rev-vdW-DF2 run on reaction Pt(CO)* → Pt* + CO* on Si-terminated PtSi(011) (axes b < a < c) precovered with 5.1 Cl per nm², A = 1.58 nm² (remark: the surface itself rearranges) finished: Pt-C bond length in the transition state (breaking bond) = 2.73 Å, ν_imag of the transition state (magnitude, slab frozen) = 52 cm^-1, net Bader charge on the adsorbate in the activated complex = -0.85 e, change in forward activation energy on including zero-point energy = -0.01 eV
rev-vdW-DF2 run on scission of surface-bound Pt(CH3)(CO) into surface-bound Pt(CO) and CH3 on Pt(111) finished: Pt-C bond length in the transition state (breaking bond) = 2.16 Å, ν_imag of the transition state (magnitude, slab frozen) = 148 cm^-1, net Bader charge on the adsorbate in the activated complex = -0.02 e, change in forward activation energy on including zero-point energy = -0.05 eV